[transition-state theory on HSE06-D3(BJ)//r²SCAN+rVV10 with a ωB97M-V cluster correction] OH-terminated SiO2(101) (α-cristobalite, single silanols, 4.9 OH nm⁻²), etch step (*O)3ZrF + HCl(g) → (*O)2ZrClF···*OH (HCl adding across the Zr-O back bond; Zr in place of the reacting Si atom), 1.63 nm² surface cell (remark: r2SCAN+rVV10 missed its lab check on barriers): log10 of the rate of crossing the barrier in s⁻¹ (from the gas at 1 Torr, per free site, 25 °C) = 4.4, log10 of the rate of crossing the barrier in s⁻¹ (from the gas at 1 Torr, per free site, 250 °C) = 3.6, log10 of the rate of crossing the barrier in s⁻¹ (from the gas at 1 Torr, per free site, 600 °C) = 3.2
[transition-state theory on HSE06-D3(BJ)//r²SCAN+rVV10 with a CCSD(T) cluster correction] chlorine-passivated (2×1) reconstruction of the silicon (001) surface, outside the reaction site, reaction SiH4(g) → SiH3* + H* (dissociative adsorption) at the two atoms of one dimer (bare Si and bare Si), 2.36 nm² surface cell (remark: r2SCAN+rVV10 missed its lab check on barriers): log10 of the rate of crossing the barrier in s⁻¹ (from the gas at 1 Torr, per free site, 400 °C) = 3.4, log10 of the rate of crossing the barrier in s⁻¹ (from the gas at 1 Torr, per free site, 600 °C) = 3.3, log10 of the rate of crossing the barrier in s⁻¹ (from the gas at 1 Torr, per free site, 800 °C) = 3.3, log10 of the rate of crossing the barrier in s⁻¹ (from the gas at 1 Torr, per free site, 1000 °C) = 3.3, log10 of the rate constant of crossing the barrier in s⁻¹ (from the adsorbed state, 400 °C) = 9.7, log10 of the rate constant of crossing the barrier in s⁻¹ (from the adsorbed state, 600 °C) = 10.3
[transition-state theory on r²SCAN+rVV10] 2×1-reconstructed Si0.5Ge0.5(100) surface, one H per dimer atom, etch step H2O2(g) → H2O (near the surface, with no covalent bond to it) + O (on the site's own Si and its neighbour Ge), with the surface's Si-Ge (the named bond) parted (the first reaction of H2O2 near the Si-Ge dimer bond of (*Ge)(*GeH)(*Si)SiH), starting geometry around one Si atom: bonds of 1.49 Å (Si-H), 2.36 Å (Si-Si), 2.40 and 2.45 Å (Si-Ge), in a cell of 1.22 nm² (remark: this method missed its lab check on barriers; another bond may react more easily; one random arrangement of the alloy): log10 of the rate of crossing the barrier in s⁻¹ (from the gas at 1 Torr, per free site, 25 °C) = -5.6, log10 of the rate of crossing the barrier in s⁻¹ (from the gas at 1 Torr, per free site, 250 °C) = -2.2, log10 of the rate of crossing the barrier in s⁻¹ (from the gas at 1 Torr, per free site, 600 °C) = -0.1, log10 of the rate constant of crossing the barrier in s⁻¹ (from the adsorbed state, 25 °C) = 0.4, log10 of the rate constant of crossing the barrier in s⁻¹ (from the adsorbed state, 250 °C) = 5.3, log10 of the rate constant of crossing the barrier in s⁻¹ (from the adsorbed state, 600 °C) = 7.9